[r²SCAN+rVV10] Lu2IrAgBi2 (R3m): density of states within about 0.4 eV of the Fermi level = 0.098 states/eV per atom
[WC] Hf2Ti2AuZn (Cm): density of states within about 0.4 eV of the Fermi level = 0.716 states/eV per atom
[PBEsol] rutile vanadium dioxide (P42/mnm), neutral vanadium vacancy (Vac(V)), 24-atom cell (remark: doubtful): density of states within about 0.4 eV of the Fermi level = 0.402 states/eV per atom
[r²SCAN] Ti2WMoSi4 (Pmm2), silicon-site antimony (Sb(Si)) (next to 2 Mo, 6 Si, 3 Ti and 1 W), 6.25% Sb: density of states within about 0.4 eV of the Fermi level = 0.455 states/eV per atom